First-principles data

Formula & Case & Functional & Remark & (+1/-1) CTL below the CBM (minimum-energy site for each charge, hydridic H only at -1) [eV] & E_C − ε(+1/-1) with each charge state at its lowest-energy site [eV] \\
\hline
hydrogen interstitial (H_i) in a-In-Ga-Mg-O with In:Ga:Mg = 1:1:1 & S5 (154-atom structural model) & HSE06 & a learned potential made the glass; not checked against measurements; the RPA puts such levels lower in energy & -0.82 & -0.48 \\